{"compound": "tetragonal CsMn₄Cl₉", "space_group": "I4₁/a", "method": "r2SCAN+U+rVV10", "elastic stiffness C11 [GPa]": 38.1, "elastic stiffness C12 [GPa]": 13.8, "elastic stiffness C13 [GPa]": 17.8, "elastic stiffness C33 [GPa]": 33.7, "elastic stiffness C44 [GPa]": 15.5, "elastic stiffness C66 [GPa]": 12.0}
{"compound": "monoclinic La₃Rh₄Ge₂", "space_group": "C2/m", "method": "DFT-r2SCAN", "bare plasma frequency ωpl [eV]": 2.89, "RMS Fermi velocity [×10⁵ m/s]": 3.82, "ρλ [×10⁻¹⁶ Ω m²]": 23.5, "lowest plasma frequency ωp [eV]": 1.99, "maximum plasma energy ħω_p [eV]": 3.39, "ρ × λ (best axis) [×10⁻¹⁶ Ω m²]": 17.4}
{"compound": "tetragonal LaRh₂GaSi", "space_group": "P4/nmm", "method": "DFT-r2SCAN", "ε2 at 0.5 eV excluding the intraband (Drude) term": 54, "ε2 at 0.75 eV excluding the intraband (Drude) term": 45, "ε2 at 1 eV excluding the intraband (Drude) term": 32, "ε2 at 1.25 eV excluding the intraband (Drude) term": 26, "ε2 at 1.5 eV excluding the intraband (Drude) term": 20, "ε2 at 2 eV excluding the intraband (Drude) term": 15}
{"compound": "YCuOSe", "space_group": "P4/nmm", "method": "DFT-r2SCAN", "number of 4p electrons per selenium atom in filled states": 4.9, "DOS-weighted average of E − E_VBM over occupied Se 4p states [eV]": -3.67}
{"compound": "hexagonal BaMg₆In₄", "space_group": "P-6m2", "method": "DFT-r2SCAN", "calculated E_gap [eV]": 0.00}
{"compound": "tetragonal LiLaOSe", "space_group": "P4/nmm", "method": "DFT-HSE06", "calculated E_gap [eV]": 3.70}
{"compound": "La2AgAl3Ge4", "space_group": "P-4m2", "method": "DFT-r2SCAN", "number of 5d electrons per lanthanum atom in filled states": 2.0, "centroid of the occupied La 5d PDOS (EF = 0) [eV]": -3.08, "number of 4f electrons per lanthanum atom in filled states": 0.2, "centroid of the occupied La 4f PDOS (EF = 0) [eV]": -1.54, "number of 4d electrons per silver atom in filled states": 9.7, "centroid of the occupied Ag 4d PDOS (EF = 0) [eV]": -5.63}
{"compound": "monoclinic C₄H₁₈CaCl₂O₈", "space_group": "C2/c", "method": "r2SCAN+rVV10", "Pugh's ductility index (B/G)": 2.42, "longitudinal acoustic velocity [km s⁻¹]": 4.48, "shear wave velocity [km s⁻¹]": 2.31, "average elastic wave velocity vm [km s⁻¹]": 2.59, "TD [K]": 371, "κph,min [W/m·K]": 1.2}
{"compound": "monoclinic NH₄WCl₆", "space_group": "C2/c", "method": "r2SCAN+U+rVV10", "Vzz at the N nucleus [×10²¹ V/m²]": 0.26, "asymmetry parameter η of the N EFG tensor": 0.99, "absolute value of the nuclear quadrupole coupling constant of nitrogen [MHz]": 0.127, "max. NQR freq. (N) [MHz]": 0.127, "Vzz at the W nucleus [×10²¹ V/m²]": 27.1, "asymmetry parameter η of the W EFG tensor": 0.54}
{"compound": "monoclinic LaMnTeO₆", "space_group": "C2/c", "method": "r2SCAN+U", "elastic stiffness C44 [GPa]": 58.5, "elastic stiffness C55 [GPa]": 59.6, "elastic stiffness C66 [GPa]": 51.9, "elastic stiffness C15 [GPa]": 18.7, "elastic stiffness C25 [GPa]": -28.3, "elastic stiffness C35 [GPa]": -1.0}
{"compound": "tetragonal WNi₁₅Al₄", "space_group": "P4/mmm", "method": "DFT-r2SCAN", "average volume per atom [Å³ per atom]": 11.1}
{"compound": "tetragonal Pb₂IBrF₂", "space_group": "P4mm", "method": "r2SCAN shifted to the HSE06 gap with spin–orbit coupling", "calculated E_onset − Eg [eV]": 0.51, "energy at which direct absorption first reaches 10 per micrometre [eV]": 3.55, "α at 589 nm (direct transitions only) [per μm]": 0.00, "ideal solar conversion efficiency of a 0.5 micron thick PV cell without phonon-assisted absorption [%]": 4.2}
{"compound": "rhombohedral triiron aluminide", "space_group": "R-3m", "method": "DFT-r2SCAN", "real part ε1 of the complex permittivity for 633 nm light": -7.1, "dielectric loss factor ε″ at 633 nm wavelength": 21}
{"compound": "trigonal LaScZn₂Al₂", "space_group": "P-3m1", "method": "DFT-r2SCAN", "ε2 at 0.5 eV excluding the intraband (Drude) term": 25, "ε2 at 0.75 eV excluding the intraband (Drude) term": 24, "ε2 at 1 eV excluding the intraband (Drude) term": 24, "ε2 at 1.25 eV excluding the intraband (Drude) term": 20, "ε2 at 1.5 eV excluding the intraband (Drude) term": 20, "ε2 at 2 eV excluding the intraband (Drude) term": 21}
{"compound": "BaNbTeO6", "space_group": "P-31c", "method": "DFT-r2SCAN", "NN Nb–O separation [Å]": 2.01, "NN Te–O separation [Å]": 2.02, "NN Ba–O separation [Å]": 2.75}
{"compound": "rhombohedral Ag₃ZrBr₈", "space_group": "R-3m", "method": "DFT-HSE06", "calculated E_gap [eV]": 0.00}
{"compound": "monoclinic C₁₃H₁₄Cl₂CoN₂", "space_group": "P2₁/m", "method": "r2SCAN+rVV10 shifted to the HSE06 gap", "n(589 nm) at 38° from the a axis": 1.64, "refractive index nb at 589 nm": 1.76, "refractive index at 589 nm at 40° to the c axis": 1.80}
{"compound": "orthorhombic Ba₃MgGe₂", "space_group": "Ibam", "method": "DFT-r2SCAN", "me*[001] [m0]": 0.25, "electron effective mass along a [m0]": 0.25, "electron mass parallel to the b-axis [m0]": 1.2}
{"compound": "TiNb3Ru4", "space_group": "P4/mmm", "method": "DFT-r2SCAN", "magnetic moment [Bohr magnetons per atom]": 0.00}
{"compound": "CaLa3In4", "space_group": "P4/mmm", "method": "DFT-r2SCAN", "E_form [eV atom⁻¹]": -0.62}
{"compound": "tetragonal NbFe₂Pt₉", "space_group": "P4/mmm", "method": "DFT-r2SCAN", "elastic stiffness C11 [GPa]": 353, "elastic stiffness C12 [GPa]": 202, "elastic stiffness C13 [GPa]": 205, "elastic stiffness C33 [GPa]": 347, "elastic stiffness C44 [GPa]": 126, "elastic stiffness C66 [GPa]": 124}
{"compound": "ZrCo5Zn7", "space_group": "Imm2", "method": "DFT-r2SCAN", "average Bader volume of Zr [Å^3]": 14.7, "average Bader volume of Co [Å^3]": 12.7, "average Bader volume of Zn [Å^3]": 13.6}
{"compound": "orthorhombic K₂AgZnCl₅", "space_group": "Cmc2₁", "method": "r2SCAN+rVV10 shifted to the HSE06 gap", "long-wavelength index of refraction": 1.72, "high-frequency relative permittivity": 2.97, "index of refraction at 589 nm": 1.75, "birefringence in the long-wavelength limit": 0.013, "birefringence Δn at 589 nm": 0.014, "reciprocal dispersive power": 42}
{"compound": "monoclinic LaAgC", "space_group": "C2/m", "method": "DFT-r2SCAN", "reflectance at 450 nm [%]": 38, "reflectance at 550 nm [%]": 48, "reflectance at 633 nm [%]": 49, "reflectance at 650 nm [%]": 49}